Calculated properties

* bare W(110) surface, surface W atom (bonded to 10 W, and to 2 C and Co of the adsorbate; 0.1 Å below the adsorbate-free surface's top heavy atom; one of 2 alike) beside the adsorbed product of the step CCTBA → CO* + C11H10Co2O5* (CCTBA dissociates at its Co-C bond), θ = 0.88 nm⁻²: RPBE ΔSCF on r2SCAN+rVV10 geometries (remark: its lab check passed, but had no case like this; the product may have lower forms) core-level W 4f7/2 binding energy (from the Fermi level, calibrated to one measured line) 31.25 eV, core-level W 4f7/2 binding-energy shift (relative to the substrate's own line) -0.14 eV
* W(110)/a-Al2O3/W(110) MIM structure with 6.2 added oxygen atoms per nm², W atom (bonded to 1 O at 2.03 Å, 8 W at 2.58 to 3.26 Å and 1 Al at 3.22 Å; 2.1 Å from the defect's centre; in the electrode's outer plane) at an O vacancy (1.4 Å outside the electrode's outer plane) in a stack: r2SCAN ΔSCF (remark: atoms' shifts narrowly missed their lab check; one small model of the interface; the stack has a lower, rebuilt form) core-level W 4f7/2 binding energy (from the Fermi level, calibrated to one measured line) 30.99 eV, core-level W 4f binding-energy shift (relative to the mean line inside the electrode without the defect) -0.13 eV